tetragonal Hf<sub>2</sub>TiCN<sub>2</sub> in I4/mmm, (001)-oriented surface, film thickness 13.7 Å; LDA; work function: 2.83 eV
GeSi9 in R3m, neutral Si vacancy (site 8 of 9), 40-atom cell, Ge-rich; PET-OMAD-S (machine-learned potential); formation energy: 3.04 eV
trigonal PtCuSn<sub>2</sub> in P-3m1, (10-10)-oriented surface, film thickness 14.2 Å; LDA; work function: 4.60 eV
monoclinic WSSe in Cm, ultrathin sheet, 3 monolayers; HSE06@PBE (remark: doubtful); ionization energy: 5.16 eV
trigonal GeBi<sub>2</sub>Sb<sub>2</sub>Te<sub>7</sub> in P3m1, neutral vacant Sb site (VSb) (site 1 of 2), 36-atom simulation cell, with respect to the elemental phases; PET-OMAD-S (machine-learned potential) (remark: doubtful: it includes the strain energy of another functional's geometry); formation energy: 1.88 eV
rhombohedral caesium oxide in R-3m, (11-20)-oriented surface, film thickness 8.5 Å; LDA; ionization energy: 1.87 eV
trigonal TiSnS<sub>3</sub>Se in P3m1, neutral antisite Se on the Sn sublattice (SeSn), 24-atom simulation cell, with respect to the elemental phases; PBE+D3(BJ); formation energy: 1.55 eV
2H-tantalum(IV) sulfide, neutral vacant Ta site (VTa), supercell size: 24 atoms; PBE+D3(BJ) (remark: doubtful); density of states within about 0.4 eV of the Fermi level: 0.590 states/eV per atom
hexagonal TiMoS<sub>2</sub>Se<sub>2</sub> in P-6m2, neutral antisite S on the Mo sublattice (SMo), supercell size: 24 atoms; PBE+D3(BJ); density of states within about 0.4 eV of the Fermi level: 0.489 states/eV per atom
Cd8S4Te3Se in P3m1, P substituting for S (site 2 of 2), 25% P; PBE (remark: doubtful); net spin moment of the cell: 0.226 μB; largest spin moment on one atom: 0.031 μB
rhombohedral nickel in R-3m, neutral interstitial N (N<sub>i</sub>), biaxially strained by +1.6% in the (111) plane, cell of 27 atoms; PBE; density of states within about 0.4 eV of the Fermi level: 1.516 states/eV per atom; spin polarisation near the Fermi level: -62.25 %; net spin moment of the cell: 14.6 μB; largest spin moment on one atom: 0.697 μB
monoclinic ordered ZnS<sub>0.6</sub>Se<sub>0.4</sub> in Cm, neutral vacant S site (VS) (site 3 of 3), supercell size: 30 atoms; HSE06@PBE; theoretical widest gap near the Fermi level: 2.392 eV; theoretical gap between filled and empty levels: 2.392 eV
cubic Pt<sub>3</sub>Hg in Pm-3m, (111)-oriented surface, film thickness 4.6 Å; PET-OMAD-S (machine-learned potential); surface energy: 1.19 J/m²
B2 MgSc in Pm-3m; PBEsol; density of states within about 0.2 eV of the Fermi level: 1.237 states/eV per atom; mean Fermi velocity: 3.069 10⁵ m/s
monoclinic K<sub>2</sub>MnTe<sub>2</sub> in C2/c; LDA; largest spin moment on one atom: 4.634 μB
monoclinic ordered PbS<sub>0.8</sub>Se<sub>0.2</sub> in C2/m, neutral interstitial Cu (Cu<sub>i</sub>), 30-atom simulation cell, with respect to the elemental phases; WC (remark: doubtful: it includes the strain energy of another functional's geometry); formation energy: 1.66 eV